Relaxed structures from a DFT study of interstitial O near the interface of monoclinic HfO2(001) on amorphous SiO2

They can include metastable forms and reference structures, such as a clean host or a free molecule. Learned potentials proposed many of the starting structures, and made any amorphous part.

A periodic cell (Hf50O179Si39, charge +2, net moment 2 μB), relaxed in r2SCAN:
268
Lattice="11.4649 0 0 0.1224 11.5557 0 0 0 26.6217" pbc="T T T"
O 10.506 1.828 0.117
O 0.546 4.067 0.055
O 2.903 8.626 0.085
O 7.965 8.834 0.122
O 3.463 11.31 0.093
O 1.186 6.727 0.197
O 6.189 4.143 0.314
O 2.81 2.284 0.523
O 9.672 5.295 0.532
O 0.617 9.305 0.502
O 7.473 0.255 0.638
Hf 5.703 11.394 0.682
O 5.488 7.007 0.763
Hf 3.577 6.773 0.945
Hf 10.03 9.006 0.972
Hf 0.807 2.225 1.214
Hf 7.801 4.48 1.243
Hf 9.153 0.771 1.405
Hf 4.756 3.178 1.373
Hf 2.434 10.087 1.536
Hf 0.163 5.575 1.567
Hf 6.863 7.978 1.673
O 1.216 0.299 1.784
O 8.35 2.68 1.842
O 3.652 4.889 1.765
O 5.903 9.722 1.91
O 10.674 7.349 2.018
O 5.514 1.449 2.384
O 10.171 10.682 2.431
O 0.95 3.769 2.544
O 7.787 6.159 2.466
O 3.33 8.356 2.574
O 8.653 8.664 2.74
O 10.852 1.74 2.751
O 6.341 4.017 2.839
O 1.715 6.271 2.818
O 3.897 10.963 2.774
O 3.577 2.84 3.236
O 10.349 5.097 3.228
O 8.171 0.539 3.299
O 1.281 9.722 3.28
O 5.93 7.569 3.508
Hf 0.375 11.545 3.648
Hf 7.185 2.281 3.686
Hf 2.666 4.609 3.675
Hf 9.537 6.959 3.704
Hf 4.885 9.341 3.734
Hf 4.023 1.044 4.018
Hf 10.898 3.346 4.14
Hf 1.816 7.924 4.116
Hf 8.723 10.294 4.105
Hf 6.364 5.678 4.162
O 1.983 0.779 4.411
O 4.365 5.376 4.489
O 6.713 10.014 4.486
O 8.904 2.985 4.561
O 11.273 7.539 4.588
O 5.912 1.296 5.065
O 1.349 3.616 5.103
O 8.26 5.912 5.117
O 10.604 10.53 5.095
O 3.695 8.223 5.166
O 11.188 1.453 5.347
O 6.65 3.766 5.407
O 2.103 6.061 5.42
O 9 8.377 5.393
O 4.421 10.703 5.35
O 3.646 2.039 5.914
O 1.418 8.965 5.934
O 10.544 4.397 5.95
O 8.339 11.328 5.953
O 6.001 6.581 6.07
Hf 1.644 1.744 6.25
Hf 8.536 4.044 6.348
Hf 10.911 8.611 6.338
Hf 6.337 10.954 6.289
Hf 3.977 6.334 6.363
Hf 9.971 0.411 6.728
Hf 5.37 2.736 6.718
Hf 3.182 9.619 6.724
Hf 0.822 5.05 6.763
Hf 7.741 7.34 6.766
O 2.207 11.431 7.033
O 4.416 4.513 7.149
O 6.78 9.125 7.127
O 9.12 2.276 7.28
O 11.376 6.848 7.264
O 6.309 1.042 7.714
O 1.696 3.351 7.715
O 8.619 5.661 7.748
O 10.947 10.26 7.726
O 4.074 7.939 7.783
O 0.172 1.286 7.937
O 4.839 10.518 7.931
O 7.076 3.605 8.009
O 2.494 5.901 8.052
O 9.396 8.184 8.051
O 2.075 9.272 8.521
O 8.884 0.066 8.551
O 4.341 2.41 8.557
O 11.158 4.665 8.609
O 6.745 7.051 8.716
Hf 1.221 11.116 8.803
Hf 7.941 1.846 8.927
Hf 3.377 4.187 8.971
Hf 10.26 6.483 9.035
Hf 5.724 8.804 8.952
Hf 4.783 0.572 9.292
Hf 0.226 2.883 9.343
Hf 9.372 9.802 9.337
Hf 7.139 5.201 9.413
Hf 2.595 7.516 9.441
O 2.79 0.238 9.655
O 7.441 9.62 9.736
O 5.151 4.877 9.857
O 0.568 7.038 9.971
O 9.689 2.106 10.232
O 11.35 9.977 10.199
O 6.652 0.791 10.333
O 2.031 3.159 10.283
O 9.035 5.307 10.304
O 4.5 7.705 10.396
O 0.551 0.96 10.453
O 7.403 3.263 10.538
O 5.17 10.234 10.516
O 2.898 5.552 10.649
O 9.713 7.906 10.784
O 4.361 1.599 11.079
O 2.211 8.738 11.12
O 11.243 3.823 11.245
O 9.082 10.938 11.172
Hf 2.384 1.145 11.513
O 6.812 5.991 11.529
Hf 9.185 3.754 11.645
Hf 4.785 5.88 11.641
O 11.452 10.192 11.647
Hf 7.101 10.517 11.642
Hf 10.439 0.629 11.671
Hf 0.237 8.112 11.672
Hf 6.15 2.222 11.825
Hf 3.952 9.405 11.919
Hf 1.561 4.547 12.02
O 6.871 8.49 12.025
O 3.023 11.061 12.335
Hf 8.395 7.155 12.431
O 5.001 3.863 12.48
O 1.518 6.751 12.512
O 2.534 2.847 12.825
O 7.309 0.771 12.905
O 8.501 9.343 12.936
O 0.566 0.672 13.03
O 9.657 1.935 13.028
O 9.332 5.175 13.048
O 4.024 7.633 13.028
O 7.556 3.207 13.109
O 5.521 10.592 13.088
O 3.289 5.3 13.323
O 10.589 7.222 13.252
O 4.798 1.644 13.596
Si 3.967 3.15 13.557
O 0.415 4.777 13.612
Si 2.729 6.802 13.595
Si 8.199 1.87 13.777
Si 10.616 5.693 13.957
O 1.307 9.729 14.04
Si 5.007 0.105 14.25
Si 0.675 11.264 14.318
O 8.044 7.104 14.374
O 10.596 10.953 14.783
O 2.15 7.38 14.989
O 3.825 11.071 14.952
O 3.813 3.459 15.088
O 6.065 0.291 15.437
O 8.11 1.779 15.379
Si 1.432 8.777 15.403
O 10.411 5.484 15.54
O 1.362 0.341 15.568
O 8.787 9.23 15.725
Si 8.139 7.732 15.855
O 11.367 8.679 15.894
Si 10.239 9.862 15.976
Si 2.788 11.126 16.18
Si 6.794 1.425 16.326
O 6.655 7.817 16.442
O 5.901 2.767 16.513
Si 4.502 3.598 16.535
O 2.335 9.59 16.477
O 4.684 5.182 16.76
O 8.974 6.925 16.999
Si 10.233 5.917 17.1
O 3.294 0.336 17.427
O 10.328 10.574 17.406
O 3.419 2.991 17.554
O 0.104 6.675 17.606
O 4.465 7.741 17.669
O 7.124 0.795 17.766
Si 5.976 8.337 17.805
O 6.232 9.924 17.836
Si 4.13 6.167 17.933
O 2.553 5.978 18.086
O 10.013 4.719 18.203
Si 3.008 1.652 18.348
O 1.447 1.638 18.712
Si 6.996 11.044 18.729
Si 1.179 6.419 18.788
Si 10.076 10.624 19.011
O 6.569 7.738 19.199
O 4.925 5.684 19.252
O 8.468 10.603 19.26
O 10.668 0.402 19.554
O 3.985 1.599 19.607
O 1.41 7.758 19.639
Si 10.694 4.416 19.685
O 0.621 5.241 19.735
O 10.793 9.372 19.756
Si 0.347 1.484 19.899
O 5.97 11.296 19.948
O 11.017 2.874 19.984
Si 6.09 6.454 20.063
O 7.346 5.487 20.311
O 1.801 10.198 20.449
Si 0.739 8.963 20.458
Si 4.818 0.745 20.688
O 9.763 4.896 20.913
O 1.169 1.053 21.251
O 5.816 1.738 21.459
Si 8.297 5.032 21.539
O 5.431 6.837 21.5
O 3.667 0.016 21.596
Si 2.181 11.279 21.614
O 5.205 4.203 21.987
O 0.504 8.537 22.011
O 7.732 3.602 22.118
Si 6.235 3.004 22.346
Si 5.021 5.703 22.579
O 8.279 6.192 22.695
O 1.698 10.623 23.039
O 3.532 5.821 23.128
Si 0.737 9.334 23.4
O 6.064 2.451 23.873
O 5.993 5.824 23.872
Si 7.389 6.59 24.003
O 10.772 9.782 23.988
O 10.14 0.682 24.341
O 7.12 8.155 24.274
O 11.222 2.975 24.42
O 1.728 4.628 24.374
O 8.28 10.413 24.523
O 3.546 1.412 24.588
Si 3.231 5.142 24.572
O 1.35 8.39 24.572
O 10.733 5.5 24.758
Si 9.812 10.754 24.82
Si 4.83 2.407 24.89
O 4.167 3.869 24.96
Si 0.339 4.341 25.062
Si 11.098 1.602 25.21
O 8.155 6.012 25.321
Si 7.284 9.399 25.305
O 1.139 1.078 25.69
O 3.461 6.189 25.728
O 5.95 10.176 25.743
Si 9.701 6.205 25.773
Si 2.778 1.083 25.977
O 10.156 7.714 26.018
Si 1.402 8.206 26.171
O 5.244 1.808 26.368
O 9.984 10.763 26.446

A periodic cell (Hf50O179Si39), relaxed in r2SCAN:
268
Lattice="11.4649 0 0 0.1224 11.5557 0 0 0 26.6217" pbc="T T T"
O 10.501 1.84 0.111
O 0.543 4.081 0.057
O 2.889 8.638 0.096
O 7.945 8.845 0.12
O 3.455 11.316 0.093
O 1.169 6.736 0.194
O 6.154 4.156 0.295
O 2.788 2.29 0.519
O 9.66 5.298 0.541
O 0.599 9.315 0.512
O 7.461 0.254 0.627
Hf 5.686 11.408 0.691
O 5.458 7 0.787
Hf 3.543 6.774 0.971
Hf 10.007 9.018 0.981
Hf 0.79 2.232 1.226
Hf 7.764 4.492 1.23
Hf 9.134 0.785 1.404
Hf 4.736 3.189 1.385
Hf 0.146 5.585 1.584
Hf 2.419 10.096 1.554
Hf 6.834 7.991 1.681
O 1.205 0.315 1.786
O 8.32 2.69 1.801
O 3.611 4.881 1.75
O 5.862 9.728 1.89
O 10.648 7.357 2.005
O 5.485 1.446 2.361
O 10.147 10.69 2.409
O 7.764 6.163 2.461
O 0.931 3.772 2.55
O 3.306 8.36 2.57
O 10.829 1.748 2.749
O 8.629 8.671 2.727
O 6.309 4.024 2.814
O 1.704 6.28 2.807
O 3.87 10.97 2.786
O 10.356 5.12 3.245
O 8.16 0.562 3.288
O 3.567 2.852 3.258
O 1.262 9.736 3.282
O 5.92 7.592 3.511
Hf 0.23 0.003 3.664
Hf 7.16 2.297 3.679
Hf 2.631 4.615 3.701
Hf 9.512 6.974 3.716
Hf 4.854 9.353 3.751
Hf 3.987 1.049 4.043
Hf 1.785 7.931 4.13
Hf 8.689 10.304 4.104
Hf 10.881 3.349 4.161
Hf 6.345 5.69 4.163
O 1.955 0.776 4.43
O 4.341 5.408 4.448
O 8.872 3.043 4.501
O 6.673 10.044 4.453
O 11.241 7.563 4.568
O 5.883 1.32 5.029
O 1.331 3.621 5.116
O 8.244 5.931 5.117
O 10.575 10.545 5.06
O 3.663 8.244 5.151
O 11.17 1.466 5.35
O 6.618 3.787 5.374
O 2.074 6.065 5.405
O 8.962 8.392 5.38
O 4.392 10.714 5.364
O 1.385 8.945 5.941
O 8.306 11.294 5.933
O 3.616 2 5.953
O 10.515 4.379 5.969
O 5.979 6.576 6.055
Hf 1.609 1.702 6.319
Hf 8.497 4.057 6.343
Hf 3.952 6.353 6.349
Hf 6.306 10.958 6.299
Hf 10.867 8.62 6.356
Hf 9.94 0.411 6.729
Hf 5.347 2.757 6.703
Hf 3.126 9.638 6.748
Hf 0.786 5.043 6.785
Hf 7.712 7.354 6.794
O 8.996 2.24 7.128
O 4.345 4.519 7.101
O 6.711 9.123 7.103
O 2.128 11.395 7.057
O 11.334 6.842 7.233
O 6.233 1.046 7.643
O 1.685 3.338 7.731
O 4.027 7.934 7.748
O 10.909 10.268 7.669
O 8.591 5.659 7.774
O 0.123 1.27 7.974
O 7.037 3.637 7.977
O 2.458 5.919 8.025
O 9.367 8.189 8.031
O 4.784 10.518 7.963
O 8.829 0.087 8.509
O 2.041 9.248 8.548
O 4.406 2.495 8.578
O 11.196 4.701 8.643
O 6.676 7.053 8.691
Hf 7.932 1.888 8.903
Hf 3.342 4.182 8.968
Hf 5.656 8.813 8.965
Hf 1.162 11.069 8.96
Hf 10.252 6.505 9.067
Hf 4.749 0.626 9.267
Hf 9.377 9.846 9.338
Hf 0.197 2.858 9.389
Hf 7.117 5.213 9.424
Hf 2.5 7.464 9.394
O 2.728 0.549 9.542
O 7.381 9.547 9.723
O 5.094 4.958 9.817
O 9.656 2.43 9.877
O 0.534 7.169 9.924
O 6.621 0.868 10.241
O 11.227 10.095 10.223
O 2.062 3.144 10.338
O 8.979 5.369 10.399
O 4.346 7.779 10.381
O 7.342 3.322 10.522
O 0.474 0.999 10.574
O 2.809 5.589 10.593
O 5.147 10.27 10.564
O 9.646 7.881 10.725
O 2.292 10.357 10.845
O 4.352 1.579 11.093
O 8.98 10.979 11.104
O 11.274 3.86 11.271
O 2 8.986 11.343
O 6.704 6.142 11.507
Hf 2.371 1.169 11.559
Hf 9.229 3.63 11.585
Hf 4.701 5.964 11.592
Hf 7.095 10.47 11.617
Hf 6.149 2.215 11.8
Hf 11.429 8.26 11.751
Hf 10.75 11.549 11.833
Hf 1.575 4.58 12.011
Hf 3.919 9.672 12.044
O 5.002 3.912 12.419
Hf 8.381 7.009 12.396
O 7.598 8.768 12.37
O 1.477 6.983 12.464
O 7.244 0.685 12.816
O 9.677 1.645 12.823
O 2.556 2.893 12.835
O 10.92 9.851 12.75
O 3.467 11.468 12.899
O 7.648 3.081 13.034
O 3.995 7.809 12.976
O 0.789 0.575 13.096
O 9.391 4.932 13.092
O 5.574 10.417 13.135
O 3.282 5.468 13.193
O 10.464 7.09 13.212
Si 4.026 3.156 13.515
Si 2.704 6.956 13.525
O 4.862 1.72 13.62
Si 8.26 1.696 13.638
O 0.533 4.874 13.649
Si 10.604 5.593 13.954
Si 4.793 0.033 14.124
O 1.626 9.786 14.233
O 8.043 6.915 14.366
Si 0.897 11.267 14.46
O 3.884 3.66 15
O 2.268 7.373 15.029
O 10.854 11.045 15.07
O 6.003 0.307 15.241
O 8.171 1.634 15.249
O 4.013 10.796 15.236
O 10.41 5.376 15.547
Si 1.557 8.751 15.508
O 8.914 9.158 15.498
O 1.629 0.392 15.671
Si 8.203 7.697 15.753
O 11.452 8.586 15.825
Si 10.332 9.771 15.952
Si 6.791 1.356 16.133
O 5.973 2.756 16.37
Si 4.58 3.584 16.447
O 6.747 7.855 16.411
Si 2.911 11.02 16.363
O 2.301 9.539 16.723
O 4.771 5.133 16.843
O 9.044 6.954 16.954
Si 10.245 5.886 17.073
O 3.481 2.882 17.393
O 10.251 10.262 17.473
O 7.119 0.758 17.606
O 0.149 6.595 17.568
O 4.54 7.698 17.65
O 3.357 0.228 17.656
Si 6.045 8.316 17.773
O 6.243 9.903 17.851
Si 4.179 6.141 17.96
O 2.599 5.976 18.135
O 9.982 4.729 18.22
Si 3.041 1.667 18.344
O 1.466 1.726 18.671
Si 6.98 11.095 18.655
Si 1.186 6.376 18.78
Si 10.034 10.575 19.029
O 6.63 7.711 19.178
O 4.935 5.696 19.317
O 8.431 10.697 19.291
O 10.709 0.373 19.395
O 1.318 7.725 19.64
O 3.953 1.787 19.66
Si 10.681 4.395 19.678
O 0.631 5.184 19.719
Si 0.342 1.475 19.813
O 5.925 11.427 19.835
O 10.711 9.39 19.916
O 10.965 2.838 19.955
Si 6.129 6.465 20.077
O 7.373 5.484 20.335
O 1.783 10.146 20.435
Si 0.698 8.933 20.488
Si 4.791 0.826 20.648
O 9.784 4.875 20.94
O 1.134 1.019 21.177
O 3.644 0.029 21.514
O 5.802 1.741 21.5
O 5.486 6.863 21.524
Si 8.317 5.024 21.563
Si 2.164 11.265 21.56
O 5.215 4.224 21.992
O 0.534 8.497 22.047
O 7.737 3.598 22.141
Si 6.231 3.016 22.366
Si 5.036 5.725 22.585
O 8.294 6.183 22.722
O 1.7 10.633 23.007
O 3.542 5.854 23.123
Si 0.747 9.347 23.404
O 6.056 2.482 23.896
O 5.996 5.826 23.887
Si 7.39 6.596 24.02
O 10.777 9.81 23.967
O 10.127 0.702 24.338
O 7.117 8.162 24.275
O 11.248 2.981 24.419
O 1.706 4.692 24.363
O 8.279 10.414 24.508
O 3.531 1.426 24.588
Si 3.218 5.181 24.57
O 1.352 8.422 24.589
O 10.703 5.494 24.762
Si 9.807 10.767 24.812
Si 4.807 2.43 24.898
O 4.132 3.886 24.936
Si 0.334 4.358 25.068
Si 11.098 1.609 25.21
O 8.139 6.018 25.346
Si 7.275 9.414 25.306
O 1.131 1.06 25.677
O 3.455 6.218 25.729
O 5.941 10.198 25.725
Si 9.69 6.213 25.79
Si 2.766 1.087 25.98
O 10.14 7.726 26.008
Si 1.39 8.221 26.188
O 5.221 1.825 26.368
O 9.978 10.77 26.432

A periodic cell (Hf50O179Si39, charge -2), relaxed in r2SCAN:
268
Lattice="11.4649 0 0 0.1224 11.5557 0 0 0 26.6217" pbc="T T T"
O 10.512 1.831 0.123
O 0.533 4.081 0.07
O 2.891 8.641 0.113
O 7.946 8.823 0.115
O 3.472 11.325 0.093
O 1.168 6.734 0.2
O 6.209 4.169 0.309
O 2.801 2.3 0.52
O 9.645 5.314 0.503
O 0.601 9.317 0.532
O 7.472 0.243 0.646
Hf 5.695 11.406 0.732
O 5.45 7.016 0.798
Hf 3.539 6.78 1.014
Hf 10.01 9.016 1.001
Hf 0.802 2.232 1.243
Hf 7.804 4.483 1.272
Hf 9.146 0.778 1.433
Hf 4.779 3.196 1.403
Hf 0.154 5.586 1.599
Hf 2.439 10.105 1.576
O 3.648 4.878 1.748
Hf 6.843 7.976 1.702
O 1.22 0.316 1.776
O 8.346 2.676 1.817
O 5.897 9.728 1.905
O 10.649 7.351 1.999
O 5.514 1.442 2.367
O 10.165 10.683 2.413
O 7.779 6.164 2.472
O 0.952 3.775 2.55
O 3.331 8.367 2.584
O 10.846 1.746 2.748
O 8.642 8.67 2.736
O 6.333 4.013 2.833
O 1.74 6.284 2.784
O 3.909 10.976 2.776
O 10.364 5.119 3.231
O 8.184 0.559 3.314
O 3.609 2.862 3.253
O 1.293 9.749 3.289
O 5.938 7.591 3.523
Hf 0.249 0.012 3.682
Hf 7.187 2.3 3.723
Hf 2.664 4.622 3.71
Hf 9.529 6.98 3.742
Hf 4.884 9.36 3.778
Hf 4.02 1.058 4.063
Hf 8.706 10.296 4.138
Hf 10.904 3.353 4.178
Hf 6.368 5.687 4.202
Hf 1.817 7.936 4.155
O 1.983 0.806 4.393
O 8.898 3.055 4.494
O 4.367 5.41 4.455
O 6.696 10.037 4.476
O 11.27 7.569 4.554
O 5.924 1.317 5.058
O 1.365 3.641 5.094
O 8.273 5.934 5.117
O 10.597 10.558 5.055
O 3.701 8.256 5.165
O 11.192 1.472 5.336
O 6.65 3.784 5.394
O 2.111 6.088 5.387
O 8.998 8.395 5.386
O 4.423 10.735 5.365
O 3.651 2.018 5.934
O 1.417 8.956 5.933
O 10.547 4.37 5.964
O 8.329 11.264 5.968
O 6.007 6.581 6.068
Hf 1.637 1.735 6.305
Hf 8.525 4.046 6.376
Hf 3.974 6.36 6.387
Hf 10.896 8.631 6.375
Hf 6.325 10.951 6.351
Hf 9.951 0.416 6.754
Hf 5.38 2.738 6.76
Hf 0.83 5.069 6.797
Hf 7.743 7.356 6.833
Hf 3.161 9.655 6.776
O 2.162 11.431 7.005
O 8.971 2.205 7.095
O 4.408 4.514 7.094
O 6.759 9.129 7.123
O 11.372 6.866 7.218
O 6.278 1.021 7.706
O 1.711 3.344 7.688
O 10.945 10.275 7.65
O 8.625 5.647 7.755
O 4.06 7.947 7.761
O 0.149 1.294 7.932
O 7.073 3.616 8.006
O 2.503 5.904 8.005
O 4.829 10.516 7.979
O 9.402 8.195 8.059
O 2.082 9.324 8.521
O 8.917 0.099 8.59
O 4.398 2.452 8.585
O 11.237 4.734 8.594
O 6.749 7.066 8.699
Hf 1.155 11.136 8.894
Hf 7.957 1.883 8.96
Hf 3.414 4.222 8.982
Hf 5.71 8.829 9.029
Hf 10.294 6.519 9.101
Hf 4.8 0.594 9.372
Hf 0.221 2.915 9.354
Hf 9.417 9.819 9.44
Hf 7.187 5.217 9.455
Hf 2.571 7.539 9.453
O 2.774 0.392 9.57
O 9.685 2.58 9.719
O 5.174 4.931 9.79
O 7.412 9.584 9.781
O 0.59 7.06 9.932
O 11.343 10.14 10.197
O 2.099 3.212 10.261
O 6.701 0.85 10.36
O 9.047 5.417 10.368
O 4.493 7.743 10.362
O 0.52 1.03 10.528
O 7.392 3.316 10.595
O 2.922 5.613 10.616
O 5.144 10.252 10.631
O 9.761 7.947 10.769
O 4.418 1.596 11.139
O 2.175 8.736 11.057
O 11.318 3.874 11.219
O 9.049 10.799 11.24
Hf 2.402 1.316 11.476
O 6.808 6.155 11.456
Hf 9.278 3.548 11.609
Hf 4.797 5.943 11.617
Hf 7.092 10.515 11.736
Hf 0.235 8.211 11.777
Hf 10.873 11.487 11.838
Hf 6.275 2.194 11.983
Hf 1.57 4.636 12.019
Hf 3.769 9.472 12.057
O 2.739 11.112 12.139
O 9.531 1.612 12.34
Hf 8.46 7.044 12.364
O 7.498 8.77 12.45
O 5.162 3.986 12.467
O 1.565 6.725 12.576
O 11.217 9.793 12.749
O 2.612 2.977 12.789
O 4.227 7.526 12.941
O 7.336 0.638 13.028
O 9.381 4.996 13.017
O 7.788 3.064 13.163
O 10.552 7.076 13.21
O 5.226 10.704 13.211
O 0.462 0.819 13.283
O 3.365 5.307 13.312
Si 3.985 3.495 13.53
O 4.899 1.891 13.626
Si 2.812 6.962 13.632
O 0.47 4.702 13.655
O 2.317 8.881 13.659
Si 8.515 1.733 13.853
Si 10.616 5.562 13.916
Si 4.738 0.35 14.249
O 8.007 6.862 14.33
O 3.179 0.294 14.678
Si 11.19 0.823 14.721
O 10.006 1.923 14.703
O 10.447 11.006 15.006
O 3.766 3.551 15.108
O 2.429 7.158 15.248
Si 1.79 8.705 15.189
O 7.747 1.653 15.344
O 10.412 5.407 15.522
O 0.2 8.671 15.491
O 5.569 0.303 15.631
O 9.023 8.9 15.638
Si 8.126 7.546 15.76
O 0.892 0.784 15.876
Si 10.42 9.652 15.875
Si 2.427 11.536 15.985
O 2.324 9.915 16.134
Si 6.537 1.405 16.327
O 6.664 7.888 16.36
Si 4.416 3.68 16.554
O 5.763 2.806 16.659
O 4.647 5.263 16.784
O 8.763 6.646 16.983
Si 10.114 5.775 17.053
O 3.07 0.503 17.306
O 10.504 10.057 17.453
O 3.299 3.161 17.603
O 11.343 6.665 17.65
O 4.417 7.803 17.608
Si 5.953 8.343 17.718
O 6.968 0.81 17.782
O 6.171 9.922 17.849
Si 4.008 6.252 17.887
O 2.426 6.076 18.029
O 9.967 4.541 18.141
Si 2.936 1.761 18.3
Si 1.027 6.38 18.746
Si 6.958 11.045 18.698
O 1.417 1.82 18.81
Si 10.086 10.494 18.94
O 6.518 7.705 19.122
O 8.47 10.598 19.127
O 10.695 0.336 19.31
O 4.724 5.788 19.274
O 4.002 1.556 19.483
Si 10.611 4.317 19.635
O 0.558 5.117 19.653
O 1.224 7.673 19.679
Si 0.263 1.443 19.861
Si 5.98 6.472 20.014
O 10.68 9.391 19.983
O 5.998 11.271 19.997
O 10.852 2.782 20.063
O 7.206 5.455 20.252
Si 0.657 8.898 20.529
O 1.773 10.088 20.46
Si 4.785 0.738 20.616
O 9.665 4.907 20.814
O 1.031 0.936 21.223
O 5.714 1.776 21.426
O 3.6 0.028 21.511
Si 8.205 5.045 21.456
O 5.397 6.872 21.488
Si 2.13 11.225 21.573
O 5.137 4.239 21.992
O 7.66 3.62 22.071
O 0.513 8.464 22.088
Si 6.161 3.024 22.319
Si 4.989 5.747 22.579
O 8.218 6.228 22.592
O 1.705 10.595 23.029
O 3.514 5.882 23.161
Si 0.737 9.325 23.436
O 6.032 2.46 23.843
O 5.989 5.861 23.848
Si 7.389 6.631 23.947
O 10.77 9.807 23.98
O 7.111 8.19 24.245
O 10.135 0.698 24.348
O 11.226 2.986 24.435
O 1.738 4.625 24.392
O 8.278 10.422 24.521
O 3.536 1.443 24.596
Si 3.229 5.178 24.606
O 1.35 8.409 24.614
O 10.757 5.52 24.754
Si 9.806 10.767 24.831
Si 4.824 2.432 24.901
O 4.184 3.905 24.94
Si 0.344 4.353 25.084
Si 11.102 1.608 25.226
O 8.191 6.038 25.222
Si 7.272 9.416 25.316
O 1.142 1.066 25.667
O 5.944 10.202 25.742
O 3.448 6.214 25.763
Si 9.708 6.233 25.757
Si 2.775 1.096 25.991
O 10.153 7.743 25.998
Si 1.391 8.222 26.216
O 5.252 1.838 26.365
O 9.983 10.766 26.443
